Computed values

compound	symmetry	system	method	result
rhombohedral zirconium telluride (ZrTe2)	R-3m	-	rVV10	volume 31.9 Å³/atom
tetragonal calcium lanthanum niobium oxide (Ca2LaNbO6)	I4/m	-	BEEF-vdW	theoretical band gap 3.03 eV
tetragonal magnesium niobium antimonide (MgNbSb)	P4/nmm	-	PBEsol	theoretical band gap 0.00 eV
trigonal molybdenum ruthenium iridium oxide (MoRuIrO6)	P3m1	(0001) plane strained biaxially by +1%	r2SCAN+SOC	theoretical band gap 0.00 eV
2H-YCuO2	P63/mmc	+1.2% shear strain between [11-20] and [1-100]	r²SCAN	lowest optical phonon at the zone centre (negative if imaginary) 38.35 cm⁻¹; mean electronic relative permittivity 4.638; long-wavelength refractive index (mean over directions) 2.154
NaAuTe	F-43m	-	SCAN0	theoretical band gap 0.51 eV
trigonal magnesium cadmium zinc oxide (MgCdZnO3)	P-3m1	-	r2SCAN-L	theoretical band gap 1.32 eV
tetragonal indium gallium arsenide (In3GaAs4)	P-4m2	under biaxial strain of +1.5% in the (110) plane, other dimensions fixed	PET-OMAD-S (machine-learned potential)	energy relative to the unstrained cell 4.273 meV/atom; mean in-plane stress, positive in tension 1.673 GPa